BeHg3Te4 [I-42m]
functional: r2SCAN+rVV10 and r2SCAN
largest clamped film e31f: 0.22 C/m²
largest harvesting figure: 0.3 GPa

MoIn3O7 [P21]
functional: r2SCAN+U and HSE06
largest clamped film e31f: 1.76 C/m²
largest harvesting figure: 9.2 GPa